HSE06 + spin-orbit coupling gives holes in ScAgSn (P-62m) a thermoelectric power at 600 K and a carrier density of 1e+18 cm⁻³ of -15 uV/K, a thermoelectric power at 600 K and a carrier density of 1e+19 cm⁻³ of -15 uV/K, a thermoelectric power at 600 K and a carrier density of 1e+20 cm⁻³ of -13 uV/K and a thermoelectric power at 600 K and a carrier density of 1e+21 cm⁻³ of 39 uV/K. r2SCAN + spin-orbit coupling predicts that holes in Ba1 O9 Te1 W2 (P21) (remark: The holes are so heavy that they may hop rather than move in bands, which the calculation assumes) has a thermoelectric power at 900 K and a carrier density of 1e+18 cm⁻³ of 792 uV/K, a thermoelectric power at 900 K and a carrier density of 1e+19 cm⁻³ of 594 uV/K, a thermoelectric power at 900 K and a carrier density of 1e+20 cm⁻³ of 395 uV/K and a thermoelectric power at 900 K and a carrier density of 1e+21 cm⁻³ of 197 uV/K. r2SCAN predicts that Eu1 O4 P1 Rb1 (Pnma) (remark: has imaginary modes; without LO-TO splitting) has a maximum zone-center phonon frequency (no LO-TO splitting) of 1064 1/cm. r2SCAN gives Ir2 Nb1 Sb2 Y1 (Pmn21) (remark: without LO-TO splitting) a maximum zone-center phonon frequency (no LO-TO splitting) of 250 1/cm. r2SCAN+rVV10 and r2SCAN predicts that As4 Cd1 In2 Si1 (I-42m) (remark: signs depend on the cell's orientation) has a piezoelectric charge coefficient d14 of -1.9 pC/N and a piezoelectric charge coefficient d36 of 1.9 pC/N. r2SCAN + spin-orbit coupling gives Fe1 Ru1 Te4 (P2/m) (remark: The undoped crystal's own electrons and holes change the coefficient by 10 μV/K or more up to 10¹⁹ per cm³ at 600 K and up to 10²⁰ at 900 K, and the second set's often at heavier doping and lower temperature too. Those values hang on the gap, and on giving electrons and holes the same relaxation time. r2SCAN usually makes a gap too narrow) an intrinsic thermopower at 300 K with a scattering rate proportional to the density of states of 610 uV/K, an intrinsic thermopower at 600 K with a scattering rate proportional to the density of states of 325 uV/K and an intrinsic thermopower at 900 K with a scattering rate proportional to the density of states of 214 uV/K. r2SCAN+rVV10 predicts that Cu2 Mo1 Se4 (P-42m) (at T = 300 K) has a median group velocity v_g of the heat carriers in the most thermally resistive direction of 1.1 km s⁻¹ and a median relaxation time of heat-carrying phonons along the lowest-κ direction of 34 ps. r2SCAN+U and HSE06 predicts that Ba1 F8 Fe1 Sn2 (P-1) has a highest LO frequency of the IR-active modes of 529 1/cm.